{"formula": "Al4 Co5 Fe1", "sg": "P4/mmm, no. 123", "case": "under 20 GPa", "xc": "LDA", "DOS within ~0.2 eV of EF [states/eV per atom]": 0.469, "spin polarization near the Fermi level [%]": -13.11, "highest spin moment of any atom [μB]": 2.572, "magnetocrystalline anisotropy per atom (positive favours an easy axis over an easy plane) [meV/atom]": 0.004, "magnetocrystalline anisotropy energy per unit volume (positive values favor an easy axis) [MJ/m³]": 0.057, "mL (most magnetic element) [μB]": 0.062}
{"formula": "AgCrRh2", "sg": "P4/mmm", "xc": "PBEsol", "DOS within ~0.2 eV of EF [states/eV per atom]": 1.018, "Fermi velocity averaged over the Fermi surface [10⁵ m/s]": 4.057, "isotropic shear modulus μ (Hill approximation) [GPa]": 85.86, "modulus of elasticity (Hill average) [GPa]": 227.3, "elastic stiffness c11 [GPa]": 407.8, "elastic stiffness c12 [GPa]": 100.1}
{"formula": "Na1 S2 Ti1", "sg": "P-3m1, no. 164", "case": "under 15 GPa", "xc": "r2SCAN", "DOS within ~0.2 eV of EF [states/eV per atom]": 0.467, "Fermi velocity averaged over the Fermi surface [10⁵ m/s]": 3.957}
{"formula": "Ge2 Mg1 Pt4 Sc1", "sg": "Amm2, no. 38", "xc": "LDA", "DOS within ~0.2 eV of EF [states/eV per atom]": 0.329}